Simulation summary

AlH3(N(CH3)3)(ads) on Mo(110) at a preadsorbed Cl coverage of 8.0 nm⁻², cell cross-section 1.12 nm^2 by r2SCAN+rVV10//rev-vdW-DF2 (remark: the same calculation in rev-vdW-DF2 missed its lab check on clean surfaces; the layer rearranges into a higher form than its reference, and a lower one may exist; it may split as it lands) -> ΔE_ads (negative for stable adsorption) -1.98 eV
SiH2Cl2 on unterminated Si(111)-(2×2) adatom/rest-atom surface, molecular adsorption, coverage 0.65 nm⁻² by r2SCAN+rVV10 (remark: this method missed its lab check; at best metastable, as a reacted form is lower in r2SCAN+rVV10) -> binding energy to the surface (negative if bound) -0.40 eV
Si3H8 adsorbed on Ni/Si-terminated NiSi(111) precovered with 2.6 PF3 per nm², 1.16 nm² cell by optB88-vdW//rev-vdW-DF2 (remark: the same calculation in rev-vdW-DF2 missed its lab check on clean surfaces; an adsorbed state may be short-lived) -> ΔE_ads (negative for stable adsorption) -0.65 eV, coverage-induced change in adsorption energy from the clean surface (positive if weaker) 0.02 eV
BH3 adsorbed on the Rh(111) surface precovered with 11.9 × 10^14 F atoms/cm², cell cross-section 1.01 nm^2 by r2SCAN+rVV10//rev-vdW-DF2 (remark: the same calculation in rev-vdW-DF2 missed its lab check on clean surfaces; the slab's lower magnetic state isn't used) -> ΔE_ads (negative for stable adsorption) -1.42 eV, coverage-induced change in adsorption energy from the clean surface (positive if weaker) 1.63 eV